Simulation summary

compound & space group & functional & distance between the nearest iridium and indium atoms [angstrom] & distance between the nearest magnesium and iridium atoms [angstrom] \\
\hline
MgIrIn2 & Cmcm & DFT (r2SCAN) & 2.73 & 2.83 \\